Simulation summary

Crystal & Symmetry & Method & Remark & Result \\
\hline
SrSn2S3 & Imm2 & HSE06 & - & calculated electronic band gap 0.72 eV \\
GeSi2N2(201) surface & Cmc21 & r²SCAN & may be polar & surface formation energy 1.99 J m⁻² \\